Computed values

LiY2Cu2 (space group P4/mbm) was studied in AM05 (remark: doubtful), where its electronic DOS in a window of about ±0.2 eV centered on the Fermi energy equals 0.869 states/eV per atom.
Within PET-MAD-S 1.6+D3(BJ) (machine-learned potential), rhombohedral CaBi2S4 (space group R-3m) is found to have a B_0 of 39 GPa.